Computed values

calcium monoaluminate in P2_1/m, No. 11, H_O center (site 3 of 4), H doping level: 12.5%; HLE17; total magnetization of the cell: 1 Bohr magnetons; maximum local spin moment: 0.187 Bohr magnetons
TiV2MoO10 in P4, No. 75, v_O^{0} center (next to 1 Mo), supercell of 28 atoms; TM; total magnetization of the cell: 1.998 Bohr magnetons
defect chalcopyrite cobalt thiogallate, In_Co center, In doping level: 20%; DFT-PBEsol; total magnetization of the cell: 11 Bohr magnetons; maximum local spin moment: 2.000 Bohr magnetons
Rb2CaBr4 in C2/m, No. 12, Te_Br center (next to 2 Ca), 1-in-20 replacement; DFT (r2SCAN); total magnetization of the cell: 1 Bohr magnetons
Cs2SCl4Br2 in I4/mmm, No. 139, Se_Br center, 1-in-8 replacement; DFT (r2SCAN); total magnetization of the cell: 1 Bohr magnetons; maximum local spin moment: 0.451 Bohr magnetons
orthorhombic calcium zirconium trioxide in Pnma, No. 62, Ta_Ca center, 1-in-8 replacement; r2SCAN+rVV10; total magnetization of the cell: 1 Bohr magnetons; maximum local spin moment: 0.361 Bohr magnetons
trirutile-type MgBi2O6, Mn_Bi center, 1-in-8 replacement; PBEsol+SOC; total magnetization of the cell: 2.018 Bohr magnetons; maximum local spin moment: 2.117 Bohr magnetons; largest single-atom μ_orb (magnitude): 0.024 Bohr magnetons
caesium lead bromide in R-3c, No. 167, Ga_Pb center, 1-in-6 replacement; SOGGA11 (remark: doubtful: the moment doesn't fit the electron count, so bands are partly filled on this k-mesh); total magnetization of the cell: 0.556 Bohr magnetons; maximum local spin moment: 0.146 Bohr magnetons
Nb2Mn3Ir in P6_3/mmc, No. 194, Mn_Nb^{0} center, supercell of 36 atoms; TM (remark: doubtful: the moment doesn't fit the electron count, so bands are partly filled on this k-mesh); total magnetization of the cell: 2.193 Bohr magnetons; maximum local spin moment: 3.339 Bohr magnetons
weberite-type Na2NiGaF7, Cd_Na center (site 1 of 2), 1-in-8 replacement; DFT-PBEsol (remark: not the ground state; doubtful: the moment doesn't fit the electron count, so bands are partly filled on this k-mesh); total magnetization of the cell: 7.111 Bohr magnetons; maximum local spin moment: 1.537 Bohr magnetons
K2MgCl2I2 in I4/mmm, No. 139, Te_Cl center, 1-in-10 replacement; SCAN+rVV10; total magnetization of the cell: 0.999 Bohr magnetons; maximum local spin moment: 0.408 Bohr magnetons
SrSiO3 in Pm-3m, Y substituting for Sr, 1 in 8; DFT-PBEsol (remark: doubtful); total magnetization of the cell: 0.406 Bohr magnetons; maximum local spin moment: 0.023 Bohr magnetons